Calculated properties

Sr3AlO4F (I4/mcm) by HSE06 => calculated band gap 5.91 eV
Li2MnTe2 (R3m, #160) by r2SCAN => E_form -0.85 eV atom⁻¹
Co8Ni13B6Sb2 (Fm-3m, #225) by r2SCAN => bulk modulus B0 236 GPa
FeCr3N2 (P4/nmm, #129) by r2SCAN => atomic volume 10.1 Å³ per atom
Co3NiPt5 (I4mm, #107) by r2SCAN => magnetic moment per atom 1.00 Bohr magnetons per atom
WP12O24 (P-1, #2) by HSE06 => calculated band gap 4.39 eV
PbSeO4 (I41/a, #88) by r2SCAN => mass density 6.75 g/cc, ΔE vs. competing phases 11 meV/atom, cohesive energy of the solid 3.82 eV atom⁻¹; vs measured: PbSeO4 (P21/c): density = 6.37 g/cm³ (293 K)
Co3Ni2Ga(401) surface (C2/m, #12) by r2SCAN => work function φ 4.85 eV